Simulation summary

## CuAu2Zn8 in C2/m
r²SCAN results
permittivity at 633 nm (ε1): -17
permittivity at 633 nm (ε2): 13

## BaMnRuAs2 in I-4m2
r²SCAN results
permittivity at 633 nm (ε1): 2.7
permittivity at 633 nm (ε2): 12

## ScMgPdAl in F-43m
r²SCAN results
permittivity at 633 nm (ε1): -1.3
permittivity at 633 nm (ε2): 26

## intermetallic Sr2RhZn5 in I4mm, tetragonal
r²SCAN results
permittivity at 633 nm (ε1): -9.3
permittivity at 633 nm (ε2): 13

## intermetallic Pd2CuSn in P4/mmm, tetragonal
r²SCAN results
permittivity at 633 nm (ε1): -6.6
permittivity at 633 nm (ε2): 18

## Sc3AgO in I4/mcm
r²SCAN results
permittivity at 633 nm (ε1): 2.3
permittivity at 633 nm (ε2): 17

## zirconium nickel antimonide ZrNi9Sb2 in P4/mmm, tetragonal
r²SCAN results
permittivity at 633 nm (ε1): -8.0
permittivity at 633 nm (ε2): 22

## TaNiB in Cmcm
r²SCAN results
permittivity at 633 nm (ε1): 7.1
permittivity at 633 nm (ε2): 24

## Y5ZrAs6 in C2/m
r²SCAN results
permittivity at 633 nm (ε1): 11
permittivity at 633 nm (ε2): 11

## zinc aluminum antimonide ZnAlSb2 in I-42d, tetragonal
r2SCAN+rVV10 results
permittivity at 633 nm (ε1): 1.4
permittivity at 633 nm (ε2): 1.8

## Rh4SiSb3 in Pm
r²SCAN results
permittivity at 633 nm (ε1): 11
permittivity at 633 nm (ε2): 21

## titanium ruthenium boride Ti2RuB2 in P4/mbm, tetragonal
r²SCAN results
permittivity at 633 nm (ε1): 11
permittivity at 633 nm (ε2): 24

## barium gold gallium silicide Ba2Au6GaSi2 in R-3m, rhombohedral
r²SCAN results
permittivity at 633 nm (ε1): -2.6
permittivity at 633 nm (ε2): 15

## scandium cobalt gold carbide Sc2CoAuC in P4/mmm, tetragonal
r²SCAN results
permittivity at 633 nm (ε1): 2.9
permittivity at 633 nm (ε2): 12

## intermetallic Ni2VGa in P4/mmm, tetragonal
r²SCAN results
permittivity at 633 nm (ε1): 3.3
permittivity at 633 nm (ε2): 21

## MgMnCu4 in F-43m
r²SCAN results
permittivity at 633 nm (ε1): -12
permittivity at 633 nm (ε2): 11

## palladium gold boride Pd3AuB in Amm2, orthorhombic
r²SCAN results
permittivity at 633 nm (ε1): -4.6
permittivity at 633 nm (ε2): 14

## BaTaS3 in Pm-3m
r²SCAN results
permittivity at 633 nm (ε1): 5.2
permittivity at 633 nm (ε2): 1.5

## Pr3Sn5 in Cmcm
r²SCAN results
permittivity at 633 nm (ε1): 1.8
permittivity at 633 nm (ε2): 25

## titanium copper silicide TiCuSi2 in I4/mmm, tetragonal
r²SCAN results
permittivity at 633 nm (ε1): 0.73
permittivity at 633 nm (ε2): 25

## lanthanum nickel arsenide LaNiAs2 in Cmcm, orthorhombic
r²SCAN results
permittivity at 633 nm (ε1): 3.0
permittivity at 633 nm (ε2): 18

## yttrium silicide Y2Si in P-62m, hexagonal
r²SCAN results
permittivity at 633 nm (ε1): 7.4
permittivity at 633 nm (ε2): 19

## tin telluride SnTe2 in I4/mmm, tetragonal
r2SCAN+rVV10 results
permittivity at 633 nm (ε1): -1.3
permittivity at 633 nm (ε2): 32

## lanthanum magnesium antimonide LaMg2Sb2 in P-3m1, trigonal
r2SCAN+rVV10 results
permittivity at 633 nm (ε1): 11
permittivity at 633 nm (ε2): 4.6